beta-TeO2 (Pbca), Nb on Te's site, in the growth that favours it most; r2SCAN+rVV10 with HSE06 band edges (remark: further charges may be stable); defect formation enthalpy with the Fermi energy at midgap: 1.27 eV
LuBiO₃ (Pnma, #62), Bi-on-Lu antisite (Bi_Lu), growth conditions giving the lowest defect formation energy; r2SCAN with HSE06 band edges (remark: further charges may be stable); defect formation enthalpy with the Fermi energy at midgap: 0.42 eV
X1 phase yttrium monosilicate, Fe-on-Y substitution (Fe_Y), site 4e, (x, y, z) = (0.03, 0.13, 0.23), μ limit with the lowest defect E_form; r2SCAN with HSE06 band edges; defect formation enthalpy with the Fermi energy at midgap: 0.97 eV
monoclinic HfO2 (P21/c), Ag on Hf's site, in the growth that favours it most; r2SCAN with HSE06 band edges; defect formation enthalpy with the Fermi energy at midgap: 1.89 eV
CdBeS₂ (Pna2₁, #33), Mn-on-Cd substitution (Mn_Cd), growth conditions giving the lowest defect formation energy; r2SCAN with HSE06 band edges (remark: further charges may be stable); defect formation enthalpy with the Fermi energy at midgap: 0.10 eV
CdGaSbSe (R3m, #160), Mn-on-Ga substitution (Mn_Ga), growth conditions giving the lowest defect formation energy; r2SCAN+rVV10 with HSE06 band edges; defect formation enthalpy with the Fermi energy at midgap: 0.90 eV
alpha-niobium(IV) oxide (I4₁/a, #88), C-on-O substitution (C_O), Wyckoff position 16f (0.01, 0.37, 0.99), at the chemical potential limit most favorable to the defect; r2SCAN with HSE06 band edges (remark: further charges may be stable; The perfect crystal gains by a distortion that a defect or a carrier set off in another calculation, so it is probably unstable at 0 K, and these numbers are for the undistorted form); defect formation enthalpy with the Fermi energy at midgap: 2.13 eV
BaTi₂O₅ (BT2) (Pnma, #62), K-on-Ba substitution (K_Ba), growth conditions giving the lowest defect formation energy; r2SCAN with HSE06 band edges (remark: further charges may be stable); defect formation enthalpy with the Fermi energy at midgap: 0.60 eV
ZnInGaO₄ (IGZO) (R3m, #160), vanadium-on-Ga substitution, growth conditions giving the lowest defect formation energy; r2SCAN with HSE06 band edges; defect formation enthalpy with the Fermi energy at midgap: -0.81 eV
Y₂OS₂ (P2₁/c, #14), S-on-O antisite (S_O), growth conditions giving the lowest defect formation energy; r2SCAN with HSE06 band edges; defect formation enthalpy with the Fermi energy at midgap: 1.58 eV
Ba₂BiInSe₅ (Cmc2₁, #36), Mn-on-In substitution (Mn_In), growth conditions giving the lowest defect formation energy; r2SCAN+rVV10 with HSE06 band edges; defect formation enthalpy with the Fermi energy at midgap: 0.05 eV
BaMg₃(CO₃)₄ (R32, #155), La-on-Ba substitution (La_Ba), growth conditions giving the lowest defect formation energy; r2SCAN with HSE06 band edges (remark: further charges may be stable); defect formation enthalpy with the Fermi energy at midgap: 0.31 eV
BaSr₄Au₂O₈ (I4/mmm, #139), Ba-on-Au antisite (Ba_Au), growth conditions giving the lowest defect formation energy; r2SCAN with HSE06 band edges (remark: further charges may be stable); defect formation enthalpy with the Fermi energy at midgap: 3.74 eV
NaCuTiS3 (Pnma), Mn on Cu's site, in the growth that favours it most; r2SCAN with HSE06 band edges (remark: further charges may be stable); defect formation enthalpy with the Fermi energy at midgap: 0.45 eV
SiP2O7 (P63/m), V on Si's site, in the growth that favours it most; r2SCAN with HSE06 band edges; defect formation enthalpy with the Fermi energy at midgap: 0.31 eV
SrBi₆O₄(PO₄)₄ (P1̄, #2), Sr-on-Bi antisite (Sr_Bi), 2i site, fractional coordinates 0.44, 0.79, 0.08, growth regime where this defect forms most readily; r2SCAN with HSE06 band edges (remark: further charges may be stable); defect formation enthalpy with the Fermi energy at midgap: -0.14 eV